First-principles data

When a Si dangling bond (backed by two Si and one Ge, a model of the Pb1 centre) near the interface of SiO$_2$ on Si$_{0.5}$Ge$_{0.5}$(001) coherently strained to Si (1.0 Å into the Si0.5Ge0.5 from interface 1, total charge 0, reaction: Si• + H2O → Si-OH + H) is calculated with HSE (remark: one path at one site in one model; the bonds that change differ from those named; the released atom ends up bonded, not free; an end point may not be fully relaxed; the products have a lower arrangement; the end differs between HSE06 and r2SCAN; not checked against measurements), the energy of the final state with respect to the neutral dangling bond plus free H$_2$O is 0.45 eV.